NaRuO₃ (Pnma, orthorhombic)
functional: HSE06 hybrid DFT
computed least direct gap: 1.41 eV